Calculated properties

Crystal & Symmetry & Method & 3d-projected electron count per Ti site in the occupied bands & Band center ε_3d − E_F of occupied Ti states [eV] & 3d-projected electron count per Fe site in the occupied bands & Band center ε_3d − E_F of occupied Fe states [eV] & 5s-projected electron count per In site in the occupied bands & Band center ε_5s − E_F of occupied In states [eV] \\
\hline
Ti₂FeIn & P4/mmm & r2SCAN & 2.9 & -1.94 & 6.8 & -2.38 & 1.1 & -6.43 \\